Computed values

With r2SCAN+rVV10, we obtain for the Ar interstitial in zincblende InP a minimum Ar–In interatomic distance in charge state 0 of 2.73 Å.